When a Si_Mg center in rocksaline MgMoN2 (1 of 8 replaced) is calculated with DFT (r2SCAN), the calculated occupied-unoccupied gap is 0.000 eV.